DFT (r2SCAN) gives tetragonal Cs2KRbS2 [P-4m2, No. 115] a D_calc of 3.044 g/cm^3, a ⟨d_NN⟩ of 3.420 Å, an a of 5.597 Å, a length of lattice vector c of 7.914 Å and a ⟨d_NN⟩ (S site, 8-fold coordination) of 3.427 Å.

DFT (r2SCAN) gives rhombohedral Mg2AuAl3 [R-3m, No. 166] a D_calc of 5.048 g/cm^3, a ⟨d_NN⟩ of 2.819 Å, an a of 5.340 Å, a length of lattice vector c of 13.05 Å and a ⟨d_NN⟩ (Au site, 6-fold coordination) of 2.666 Å.

DFT (r2SCAN) predicts that tetragonal MgInAlS4 [I-4, No. 82] has a D_calc of 2.899 g/cm^3, a ⟨d_NN⟩ of 2.315 Å, an a of 5.719 Å, a length of lattice vector c of 10.31 Å and an average distance from S to its 3 nearest neighbors of 2.396 Å.

DFT (r2SCAN) gives orthorhombic WPt2 [Cmcm, No. 63] a D_calc of 20.89 g/cm^3, a ⟨d_NN⟩ of 2.734 Å, an a of 8.318 Å, a lattice parameter b of 4.834 Å, a length of lattice vector c of 4.539 Å and a ⟨d_NN⟩ (Pt site, 12-fold coordination) of 2.783 Å.

DFT (r2SCAN) predicts that orthorhombic ZnInNO [Pmc2_1, No. 26] has a D_calc of 6.284 g/cm^3, a ⟨d_NN⟩ of 2.038 Å, an a of 3.486 Å, a lattice parameter b of 5.809 Å, a length of lattice vector c of 5.486 Å and a ⟨d_NN⟩ (In site, 4-fold coordination) of 2.120 Å.

DFT (r2SCAN) predicts that hexagonal Zr2CAs [P6_3/mmc, No. 194] has a D_calc of 6.775 g/cm^3, a ⟨d_NN⟩ of 2.470 Å, an a of 3.493 Å, a length of lattice vector c of 12.50 Å and a ⟨d_NN⟩ (Zr site, 3-fold coordination) of 2.378 Å.

r²SCAN+D3(BJ) predicts that orthorhombic BTe [Fmm2, No. 42] has a D_calc of 5.454 g/cm^3, a ⟨d_NN⟩ of 2.003 Å, an a of 3.547 Å, a length of lattice vector c of 6.128 Å and a ⟨d_NN⟩ (Te site, 3-fold coordination) of 2.299 Å.

DFT (PBEsol) predicts that rhombohedral W2Co3Cu [R-3m, No. 166] has a D_calc of 14.22 g/cm^3, a ⟨d_NN⟩ of 2.445 Å, an a of 4.675 Å, a length of lattice vector c of 11.25 Å and a ⟨d_NN⟩ (W site, 16-fold coordination) of 2.756 Å.

DFT (PBEsol) predicts that orthorhombic V2TaMoSi4 [Pmm2, No. 25] has a D_calc of 7.304 g/cm^3, a ⟨d_NN⟩ of 2.536 Å, an a of 3.040 Å, a lattice parameter b of 7.771 Å, a length of lattice vector c of 4.726 Å and a ⟨d_NN⟩ (Ta site, 12-fold coordination) of 2.749 Å.

r²SCAN+rVV10 gives Pb3Zn2Se5 [R3m] a D_calc of 7.028 g/cm^3, a ⟨d_NN⟩ of 2.626 Å, an a of 4.145 Å, a length of lattice vector c of 54.66 Å and a d_avg (Se site to first-shell neighbours) of 2.604 Å.

DFT (r2SCAN) predicts that orthorhombic CaLa2AuAl3Ge2 [Amm2, No. 38] has a D_calc of 6.049 g/cm^3, a ⟨d_NN⟩ of 2.845 Å, an a of 4.426 Å, a lattice parameter b of 12.26 Å, a length of lattice vector c of 7.497 Å and a ⟨d_NN⟩ (Au site, 9-fold coordination) of 2.870 Å.

DFT (r2SCAN) predicts that orthorhombic TaNbMo [Imma, No. 74] has a D_calc of 11.53 g/cm^3, a ⟨d_NN⟩ of 2.792 Å, an a of 5.256 Å, a lattice parameter b of 5.411 Å, a length of lattice vector c of 7.490 Å and a ⟨d_NN⟩ (Ta site, 16-fold coordination) of 3.155 Å.

DFT (r2SCAN) predicts that trigonal Ta3Zr3CN2 [P3m1, No. 156] has a D_calc of 10.61 g/cm^3, a ⟨d_NN⟩ of 2.224 Å, an a of 3.181 Å, a length of lattice vector c of 15.30 Å and a ⟨d_NN⟩ (Zr site, 3-fold coordination) of 2.286 Å.

DFT (r2SCAN) gives tetragonal Sc4P3Se [I4/mmm, No. 139] a D_calc of 3.818 g/cm^3, a ⟨d_NN⟩ of 2.642 Å, an a of 5.347 Å, a length of lattice vector c of 10.70 Å and a ⟨d_NN⟩ (Sc site, 6-fold coordination) of 2.675 Å.

DFT (r2SCAN) gives Mg4ClF7 [Pm] (remark: doubtful: two programs disagree under PBEsol) a D_calc of 2.692 g/cm^3 and a length of lattice vector c of 9.745 Å.

DFT (r2SCAN) predicts that rhombohedral Cd3MgS3Se [R3m, No. 160] has a D_calc of 4.367 g/cm^3, a ⟨d_NN⟩ of 2.507 Å, an a of 8.320 Å, a length of lattice vector c of 10.21 Å and a ⟨d_NN⟩ (Mg site, 4-fold coordination) of 2.486 Å.

DFT (r2SCAN) predicts that cubic Y6AlGaN2 [Fm-3m, No. 225] has a D_calc of 5.089 g/cm^3, a ⟨d_NN⟩ of 2.573 Å, an a of 9.506 Å, an average distance from Ga to its 12 nearest neighbors of 3.361 Å and an average distance from Al to its 12 nearest neighbors of 3.361 Å.

DFT (r2SCAN) predicts that trigonal Mg2Y3Sn [P-3m1, No. 164] has a D_calc of 4.490 g/cm^3, a ⟨d_NN⟩ of 3.188 Å, an a of 5.323 Å, a length of lattice vector c of 6.543 Å and a ⟨d_NN⟩ (Sn site, 8-fold coordination) of 3.251 Å.

DFT (PBEsol) predicts that fluorite-type mercuric fluoride has a D_calc of 9.290 g/cm^3, a ⟨d_NN⟩ of 2.402 Å, an a of 5.546 Å and a ⟨d_NN⟩ (Hg site, 8-fold coordination) of 2.402 Å. In experiments on HgF2 (Fm-3m), a = 5.55 Å (fluorite type (C1)).

DFT (r2SCAN) predicts that HgCd4S2Te3 [R3m] has a D_calc of 5.850 g/cm^3, a ⟨d_NN⟩ of 2.664 Å, an a of 4.447 Å, a length of lattice vector c of 54.55 Å and a ⟨d_NN⟩ (Cd site, 4-fold coordination) of 2.713 Å.

DFT (r2SCAN) predicts that tetragonal YNiCuSi2 [I-4m2, No. 119] has a D_calc of 5.858 g/cm^3, a ⟨d_NN⟩ of 2.471 Å, an a of 3.958 Å, a length of lattice vector c of 9.676 Å and a ⟨d_NN⟩ (Y site, 16-fold coordination) of 3.084 Å.

DFT (r2SCAN) predicts that cubic Si4C3Ge [P-43m, No. 215] ((001) in-plane biaxial strain of +3%) has a D_calc of 3.490 g/cm^3, a ⟨d_NN⟩ of 2.018 Å, a shortest bond length from Ge to its first coordination sphere of 2.220 Å, a longest Ge–neighbour distance in the first coordination sphere of 2.220 Å and an out-of-plane strain normal to (001) of -2.076 %.

hybrid DFT (HSE06) predicts that CdIn2Te4 [I4/m] has a D_calc of 5.514 g/cm^3, a ⟨d_NN⟩ of 2.842 Å, an a of 8.377 Å, a length of lattice vector c of 7.316 Å and a ⟨d_NN⟩ (Cd site, 4-fold coordination) of 2.959 Å. In the lab, CdIn2Te4 (defect chalcopyrite, I-4) shows a density of 5.9 g/cm³.

DFT (r2SCAN) gives BeSn2ZnTe4 [C2/m] a D_calc of 6.417 g/cm^3, a ⟨d_NN⟩ of 2.821 Å, an a of 14.21 Å, a lattice parameter b of 4.225 Å, a length of lattice vector c of 7.203 Å and a β angle of the conventional unit cell of 100.2 degrees.